formula, symmetry, case, method, remark, net magnetic moment μ [Bohr magnetons per atom]
WCo8, I4/mmm, "(001) surface, 3.5 Å film", GGA-PBEsol, -, 1.19
Al4Ga2Ti9, "Cm, no. 8", -, GGA-PBEsol, -, 0.15
Zr4FeCu3, P4/mmm, "(110) surface, 11.3 Å film", r2SCAN meta-GGA, -, 0.21
Mg2Cr2O7, -, "(110) film, about 15 Å thick (on the ordered crystal's own axes), with Se for the outermost O", HISS, -, 0.30
Ru4FeIr4, I4/mmm, "(100) surface, 8.0 Å film", GGA-PBEsol, -, 0.27
MnFe3, P4/mmm, "(110) surface, 7.8 Å film", GAM, -, 2.85
CCr2GeLaSi, "P4mm, no. 99", -, HSE06 hybrid DFT, -, 0.62
Cu5Ni(10-10) slab, "P-3m1, no. 164", 6.5 Å film, HISS, -, 0.14
CoCu6Ni3Pt2, "Cm, no. 8", -, r2SCAN meta-GGA, -, 0.28
FePt2Ni8, -, "(100) film, about 12 Å thick (on the ordered crystal's own axes), with Pd for the outermost Pt", GGA-PBEsol, -, 0.79
MnO6PdPt, "P312, no. 149", -, DFT-LDA, -, 0.33
Mo3MnGa2C2, P3m1, -, r2SCAN meta-GGA, -, 0.28
MoO8TiV2, "Cmm2, no. 35", -, r2SCAN meta-GGA, -, 0.33
Ba2Ca2CoMnN4, "Cm, no. 8", -, BEEF-vdW, -, 0.35
Ru2CoNi2Al5, P4/mmm, -, r2SCAN meta-GGA, -, 0.05
Sr3FeSn2O9, P-3m1, -, HISS, -, 0.27
CdF4Ni, "Cmmm, no. 65", -, PBEsol+U, -, 0.33
samarium oxysulfide, "P-3m1, no. 164", -, rMS-RPBEl, -, 2.00
FeNi3(11-20) slab, "R-3m, no. 166", 3.7 Å film, HSE06 hybrid DFT, "doubtful: the run may have ended in a false, metastable or unconverged electronic or spin state", 1.49
Cl6CrRbV, -, "(11-20) film, about 9 Å thick, with I for the outermost Cl", SOGGA, -, 0.67
MnPt4Ni5, P4/m, "(101) surface, 9.2 Å film", HSE06 hybrid DFT, -, 1.11
AlCo2Ni(100) slab, "I-4m2, no. 119", 7.3 Å film, mBEEF, -, 0.88
MnPtS2Se2, "P2/m, no. 10", -, HSE06 hybrid DFT, not the ground state, 0.50
MnCoO4, C2/m, "sheet, 3 layers", HSE06+D3(BJ), -, 0.67
CrPt12V3, "Im-3m, no. 229", -, r2SCAN meta-GGA, -, 0.45
CrGe2LiO6(001) slab, "C2/c, no. 15", 10.2 Å film, GGA-PBEsol, -, 0.30
Co5FeMn6(001) slab, "Immm, no. 71", 11.9 Å film, HISS, -, 2.78
Mn2Te3(10-11) slab, "P63/mcm, no. 193", 6.1 Å film, DFT-LDA, -, 1.33
Ag3Ni5, "Cmmm, no. 65", -, r2SCAN meta-GGA, -, 0.37
Co4Ni3Pd8Pt, "R3m, no. 160", -, GGA-PBEsol, -, 0.77
HfZrMoO6, P1, -, revM11, -, 0.22
Al5Co4Ir(101) slab, "P4/mmm, no. 123", 11.2 Å film, r2SCAN meta-GGA, -, 0.27